r²SCAN predicts that Y2W2C3 (space group C2/m) has an absorption cross section per particle volume (C<sub>abs</sub>/V) for a small sphere immersed in water, 400 to 700 nm of 19 μm²/μm³ and an absorption cross section per particle volume (C<sub>abs</sub>/V) for a small sphere immersed in water, 700 to 1350 nm of 5.9 μm²/μm³. r²SCAN gives orthorhombic Sr<sub>3</sub>In<sub>8</sub>Ge<sub>3</sub> (space group Immm) an absorption cross section per particle volume (C<sub>abs</sub>/V) for a small sphere immersed in water, 400 to 700 nm of 12 μm²/μm³ and an absorption cross section per particle volume (C<sub>abs</sub>/V) for a small sphere immersed in water, 700 to 1350 nm of 3.7 μm²/μm³. r²SCAN predicts that rhombohedral BaMgCu<sub>2</sub> (space group R-3m) has an absorption cross section per particle volume (C<sub>abs</sub>/V) for a small sphere immersed in water, 400 to 700 nm of 34 μm²/μm³ and an absorption cross section per particle volume (C<sub>abs</sub>/V) for a small sphere immersed in water, 700 to 1350 nm of 6.4 μm²/μm³. r²SCAN gives cubic Sc<sub>4</sub>AuAl<sub>12</sub> (space group Im-3m) an absorption cross section per particle volume (C<sub>abs</sub>/V) for a small sphere immersed in water, 400 to 700 nm of 13 μm²/μm³ and an absorption cross section per particle volume (C<sub>abs</sub>/V) for a small sphere immersed in water, 700 to 1350 nm of 3.9 μm²/μm³. r²SCAN gives TaAu3 (space group P4/mmm) an absorption cross section per particle volume (C<sub>abs</sub>/V) for a small sphere immersed in water, 400 to 700 nm of 19 μm²/μm³ and an absorption cross section per particle volume (C<sub>abs</sub>/V) for a small sphere immersed in water, 700 to 1350 nm of 4.4 μm²/μm³. r²SCAN gives tetragonal La<sub>2</sub>Ni<sub>4</sub>Si<sub>3</sub>P (space group P4mm) an absorption cross section per particle volume (C<sub>abs</sub>/V) for a small sphere immersed in water, 400 to 700 nm of 18 μm²/μm³ and an absorption cross section per particle volume (C<sub>abs</sub>/V) for a small sphere immersed in water, 700 to 1350 nm of 9.7 μm²/μm³. r²SCAN gives rhombohedral Sc<sub>4</sub>Pt<sub>2</sub>Ga (space group R-3m) an absorption cross section per particle volume (C<sub>abs</sub>/V) for a small sphere immersed in water, 400 to 700 nm of 20 μm²/μm³ and an absorption cross section per particle volume (C<sub>abs</sub>/V) for a small sphere immersed in water, 700 to 1350 nm of 6.1 μm²/μm³. r²SCAN predicts that WPd2Pt3 (space group Cmmm) has an absorption cross section per particle volume (C<sub>abs</sub>/V) for a small sphere immersed in water, 400 to 700 nm of 7.7 μm²/μm³ and an absorption cross section per particle volume (C<sub>abs</sub>/V) for a small sphere immersed in water, 700 to 1350 nm of 2.9 μm²/μm³. r²SCAN predicts that SrNiGe2Si (space group I4mm) has an absorption cross section per particle volume (C<sub>abs</sub>/V) for a small sphere immersed in water, 400 to 700 nm of 13 μm²/μm³ and an absorption cross section per particle volume (C<sub>abs</sub>/V) for a small sphere immersed in water, 700 to 1350 nm of 6.0 μm²/μm³. r²SCAN predicts that rhombohedral CaMg<sub>2</sub>Au<sub>2</sub>Zn<sub>2</sub> (space group R-3m) has an absorption cross section per particle volume (C<sub>abs</sub>/V) for a small sphere immersed in water, 400 to 700 nm of 30 μm²/μm³ and an absorption cross section per particle volume (C<sub>abs</sub>/V) for a small sphere immersed in water, 700 to 1350 nm of 3.4 μm²/μm³. r²SCAN+rVV10 predicts that tetragonal La<sub>5</sub>RuTe<sub>4</sub> (space group I4/m) has an absorption cross section per particle volume (C<sub>abs</sub>/V) for a small sphere immersed in water, 400 to 700 nm of 8.3 μm²/μm³ and an absorption cross section per particle volume (C<sub>abs</sub>/V) for a small sphere immersed in water, 700 to 1350 nm of 5.7 μm²/μm³. r²SCAN predicts that orthorhombic Ca<sub>6</sub>Ag<sub>5</sub>Sb (space group Immm) has an absorption cross section per particle volume (C<sub>abs</sub>/V) for a small sphere immersed in water, 400 to 700 nm of 33 μm²/μm³ and an absorption cross section per particle volume (C<sub>abs</sub>/V) for a small sphere immersed in water, 700 to 1350 nm of 8.1 μm²/μm³. r²SCAN predicts that tetragonal CuIn<sub>2</sub>AsS<sub>2</sub> (space group I-4m2) has an absorption cross section per particle volume (C<sub>abs</sub>/V) for a small sphere immersed in water, 400 to 700 nm of 6.3 μm²/μm³ and an absorption cross section per particle volume (C<sub>abs</sub>/V) for a small sphere immersed in water, 700 to 1350 nm of 2.9 μm²/μm³. r²SCAN gives monoclinic Ba<sub>4</sub>ONF<sub>2</sub> (space group P2/m) an absorption cross section per particle volume (C<sub>abs</sub>/V) for a small sphere immersed in water, 400 to 700 nm of 7.1 μm²/μm³ and an absorption cross section per particle volume (C<sub>abs</sub>/V) for a small sphere immersed in water, 700 to 1350 nm of 32 μm²/μm³. r²SCAN gives YTi4Ru5 (space group P4/mmm) an absorption cross section per particle volume (C<sub>abs</sub>/V) for a small sphere immersed in water, 400 to 700 nm of 7.7 μm²/μm³ and an absorption cross section per particle volume (C<sub>abs</sub>/V) for a small sphere immersed in water, 700 to 1350 nm of 3.1 μm²/μm³. r²SCAN gives Nb4AuC2O (space group P-6m2) an absorption cross section per particle volume (C<sub>abs</sub>/V) for a small sphere immersed in water, 400 to 700 nm of 15 μm²/μm³ and an absorption cross section per particle volume (C<sub>abs</sub>/V) for a small sphere immersed in water, 700 to 1350 nm of 4.4 μm²/μm³. r²SCAN gives orthorhombic Sr<sub>2</sub>Rh<sub>4</sub>Sb<sub>3</sub> (space group Cmce) an absorption cross section per particle volume (C<sub>abs</sub>/V) for a small sphere immersed in water, 400 to 700 nm of 23 μm²/μm³ and an absorption cross section per particle volume (C<sub>abs</sub>/V) for a small sphere immersed in water, 700 to 1350 nm of 7.0 μm²/μm³. r²SCAN predicts that monoclinic Au<sub>4</sub>AlGe (space group C2/c) has an absorption cross section per particle volume (C<sub>abs</sub>/V) for a small sphere immersed in water, 400 to 700 nm of 14 μm²/μm³ and an absorption cross section per particle volume (C<sub>abs</sub>/V) for a small sphere immersed in water, 700 to 1350 nm of 2.7 μm²/μm³. r²SCAN predicts that NiCu6Au (space group P4/mmm) has an absorption cross section per particle volume (C<sub>abs</sub>/V) for a small sphere immersed in water, 400 to 700 nm of 21 μm²/μm³ and an absorption cross section per particle volume (C<sub>abs</sub>/V) for a small sphere immersed in water, 700 to 1350 nm of 3.3 μm²/μm³. r²SCAN predicts that cubic Li<sub>2</sub>PdAl (space group F-43m) has an absorption cross section per particle volume (C<sub>abs</sub>/V) for a small sphere immersed in water, 400 to 700 nm of 43 μm²/μm³ and an absorption cross section per particle volume (C<sub>abs</sub>/V) for a small sphere immersed in water, 700 to 1350 nm of 1.4 μm²/μm³. r²SCAN gives orthorhombic CaNiSi<sub>2</sub> (space group Cmcm) an absorption cross section per particle volume (C<sub>abs</sub>/V) for a small sphere immersed in water, 400 to 700 nm of 20 μm²/μm³ and an absorption cross section per particle volume (C<sub>abs</sub>/V) for a small sphere immersed in water, 700 to 1350 nm of 9.2 μm²/μm³. r²SCAN gives trigonal Ba<sub>3</sub>Cu<sub>2</sub>Zn<sub>2</sub>P<sub>4</sub> (space group P-3m1) an absorption cross section per particle volume (C<sub>abs</sub>/V) for a small sphere immersed in water, 400 to 700 nm of 9.6 μm²/μm³ and an absorption cross section per particle volume (C<sub>abs</sub>/V) for a small sphere immersed in water, 700 to 1350 nm of 0.91 μm²/μm³. r²SCAN predicts that tetragonal MnRh<sub>2</sub>Cu (space group P4/mmm) has an absorption cross section per particle volume (C<sub>abs</sub>/V) for a small sphere immersed in water, 400 to 700 nm of 11 μm²/μm³ and an absorption cross section per particle volume (C<sub>abs</sub>/V) for a small sphere immersed in water, 700 to 1350 nm of 3.9 μm²/μm³. r²SCAN gives Hf5In3B (space group P63/mcm) an absorption cross section per particle volume (C<sub>abs</sub>/V) for a small sphere immersed in water, 400 to 700 nm of 17 μm²/μm³ and an absorption cross section per particle volume (C<sub>abs</sub>/V) for a small sphere immersed in water, 700 to 1350 nm of 5.2 μm²/μm³. r²SCAN gives SrZn2InAl (space group I4mm) an absorption cross section per particle volume (C<sub>abs</sub>/V) for a small sphere immersed in water, 400 to 700 nm of 15 μm²/μm³ and an absorption cross section per particle volume (C<sub>abs</sub>/V) for a small sphere immersed in water, 700 to 1350 nm of 7.2 μm²/μm³. r²SCAN predicts that cubic YNi<sub>4</sub>Zn (space group F-43m) has an absorption cross section per particle volume (C<sub>abs</sub>/V) for a small sphere immersed in water, 400 to 700 nm of 21 μm²/μm³ and an absorption cross section per particle volume (C<sub>abs</sub>/V) for a small sphere immersed in water, 700 to 1350 nm of 3.9 μm²/μm³. r²SCAN gives orthorhombic ScAuZn<sub>3</sub> (space group Imm2) an absorption cross section per particle volume (C<sub>abs</sub>/V) for a small sphere immersed in water, 400 to 700 nm of 14 μm²/μm³ and an absorption cross section per particle volume (C<sub>abs</sub>/V) for a small sphere immersed in water, 700 to 1350 nm of 5.5 μm²/μm³. r²SCAN gives tetragonal Cu<sub>9</sub>Zn<sub>2</sub>Ga (space group P4/mmm) an absorption cross section per particle volume (C<sub>abs</sub>/V) for a small sphere immersed in water, 400 to 700 nm of 26 μm²/μm³ and an absorption cross section per particle volume (C<sub>abs</sub>/V) for a small sphere immersed in water, 700 to 1350 nm of 0.79 μm²/μm³. r²SCAN gives tetragonal V<sub>3</sub>CoNi<sub>4</sub> (space group I4/mmm) an absorption cross section per particle volume (C<sub>abs</sub>/V) for a small sphere immersed in water, 400 to 700 nm of 8.8 μm²/μm³ and an absorption cross section per particle volume (C<sub>abs</sub>/V) for a small sphere immersed in water, 700 to 1350 nm of 2.9 μm²/μm³. r²SCAN+rVV10 gives orthorhombic bismuth antimonide (space group Pmma) an absorption cross section per particle volume (C<sub>abs</sub>/V) for a small sphere immersed in water, 400 to 700 nm of 7.4 μm²/μm³ and an absorption cross section per particle volume (C<sub>abs</sub>/V) for a small sphere immersed in water, 700 to 1350 nm of 1.7 μm²/μm³. r²SCAN gives tetragonal YCo<sub>4</sub>Al<sub>8</sub> (space group I4/mmm) an absorption cross section per particle volume (C<sub>abs</sub>/V) for a small sphere immersed in water, 400 to 700 nm of 14 μm²/μm³ and an absorption cross section per particle volume (C<sub>abs</sub>/V) for a small sphere immersed in water, 700 to 1350 nm of 5.7 μm²/μm³. r²SCAN gives tetragonal Y<sub>2</sub>MgRh<sub>4</sub>Ge<sub>3</sub> (space group P-4m2) an absorption cross section per particle volume (C<sub>abs</sub>/V) for a small sphere immersed in water, 400 to 700 nm of 19 μm²/μm³ and an absorption cross section per particle volume (C<sub>abs</sub>/V) for a small sphere immersed in water, 700 to 1350 nm of 6.0 μm²/μm³.